Calculated properties

At the r2SCAN meta-GGA level, ScTi5Co6 (Immm, no. 71) shows a lattice constant a of 4.260 Å, a lattice constant b of 6.035 Å, a lattice constant c of 12.79 Å, a density of 6.444 g/cm³, a mean distance to the nearest neighbour of 2.561 Å and a shortest distance between two atoms of 2.538 Å.
At the r2SCAN meta-GGA level, CaAuAl4Ge2 (R-3m, no. 166) shows a lattice constant a of 4.183 Å and a lattice constant c of 32.10 Å.
According to r2SCAN meta-GGA, the point defect Ga_In (site 1 of 2) in Ag2In2SiSe6 (Cc, no. 9) (substitution level 1/8) has a lattice constant a of 12.74 Å, a lattice constant b of 7.529 Å, a lattice constant c of 12.71 Å, a mean distance from the doped site to its 4 nearest neighbours of 2.453 Å and a change in volume per atom of -0.966 %.
According to r2SCAN meta-GGA, the point defect Ge_Sb in double perovskite Ba2ScSbO6 (substitution level 1/4) has a lattice constant a of 8.188 Å, a mean distance from the doped site to its 6 nearest neighbours of 1.945 Å and a change in volume per atom of -1.194 %.
According to DFT (PBEsol), Au2Ag2Sn (C2/c, no. 15) (remark: doubtful: the k-mesh, or the interpolation on it, may be too coarse) has a lattice constant a of 9.948 Å, a lattice constant c of 7.542 Å and a β of the conventional cell of 112.5 °.
At the DFT (PBEsol) level, a (001) surface slab of Ti2TaNb8 (around 12 Å in thickness, indices relative to the ordered structure's axes) shows a lattice constant a of 4.659 Å, a lattice constant b of 13.30 Å, a mean distance to the nearest neighbour of 2.696 Å and a height between the outermost atoms of 11.12 Å.
According to HSE06 hybrid DFT, the point defect Pb_Tl in Tl2AlF5 (Cmcm, no. 63) (substitution level 1/8) has a lattice constant a of 9.000 Å, a lattice constant b of 9.012 Å, a lattice constant c of 7.470 Å, a mean distance from the doped site to its 10 nearest neighbours of 3.184 Å and a change in volume per atom of -0.449 %.
According to DFT (PBEsol), RuNi3Cu2 (P3m1, no. 156) has a lattice constant a of 2.533 Å, a lattice constant c of 12.24 Å, a density of 9.866 g/cm³, a mean distance to the nearest neighbour of 2.477 Å and a shortest distance between two atoms of 2.438 Å.
At the r2SCAN meta-GGA level, the point defect Cl_S (next to 3 Cr and 1 In) in A-site-ordered spinel CuInCr4S8 (substitution level 1/16) shows a lattice constant a of 10.13 Å, a mean distance from the doped site to its 4 nearest neighbours of 2.597 Å and a change in volume per atom of 1.081 %.
According to r2SCAN meta-GGA, Si substituting for Al (4-fold site) in MgInAlO4 (Cm) (1 in 4) has a lattice constant a of 10.38 Å, a lattice constant b of 6.118 Å, a lattice constant c of 6.244 Å, a mean distance from the doped site to its 4 nearest neighbours of 1.667 Å and a change in volume per atom of 2.688 %.
At the r2SCAN meta-GGA level, Cd3HgTe4 (P-4m2) shows a lattice constant a of 4.645 Å and a lattice constant c of 13.10 Å.
At the r2SCAN+D3(BJ) level, HfNb2Se6 (C2/m, no. 12) shows a lattice constant a of 13.82 Å, a lattice constant b of 3.570 Å, a lattice constant c of 8.800 Å, a density of 6.760 g/cm³, a mean distance to the nearest neighbour of 2.602 Å and a β of the conventional cell of 108.5 °.
At the HSE06 hybrid DFT level, Cd2HgS2Se (Cmc21) shows a lattice constant a of 12.70 Å, a lattice constant b of 7.330 Å, a lattice constant c of 6.902 Å, a density of 5.878 g/cm³, a mean distance to the nearest neighbour of 2.571 Å and a shortest distance between two atoms of 2.550 Å.
At the DFT (PBEsol) level, the point defect Cs_Ba (8-fold site) in Ba3Mn2S6 (Fmmm, no. 69) (substitution level 1/9) shows a lattice constant a of 6.509 Å, a lattice constant b of 6.499 Å, a lattice constant c of 25.36 Å, a mean distance from the doped site to its 8 nearest neighbours of 3.297 Å and a change in volume per atom of 1.126 %.
According to r2SCAN meta-GGA, the point defect W_Sc in 2H-ScCuO2 (P6_3/mmc, no. 194) (25% W-doped) has a lattice constant a of 3.108 Å, a lattice constant c of 11.81 Å, a mean distance from the doped site to its 6 nearest neighbours of 2.179 Å and a change in volume per atom of -3.709 %.
At the r2SCAN meta-GGA level, HfTa2Mn3 (P4/mmm) shows a lattice constant a of 3.071 Å, a lattice constant c of 9.260 Å, a density of 13.41 g/cm³, a mean distance to the nearest neighbour of 2.640 Å and a shortest distance between two atoms of 2.615 Å.